Simulation summary

With DD-PBE0 on HSE06 geometries, we obtain for C replacing Al neighboring an O interstitial in sapphire (alumina) (charge 0, spin 1/2, about C1 symmetry, nucleus: Al with 6 O at 1.82 to 2.05 Å, 1.82 Å from the atom with the most spin) (remark: this charge is never the stable one) a ²⁷Al CQ of -3.61 MHz and an integrated spin magnetization in the atom's Voronoi volume of -0.004 electrons. Calculations on a vacant Al site in wurtzite aluminum nitride (charge -2, spin 1/2, about Cs symmetry, nucleus: Al with 4 N at 1.88 to 1.90 Å, 4.62 Å from the atom with the most spin, mean of 2 alike) with PBEsol on HSE06 geometries (remark: the sign means little, as η is near 1) yield a ²⁷Al CQ of 1.91 MHz.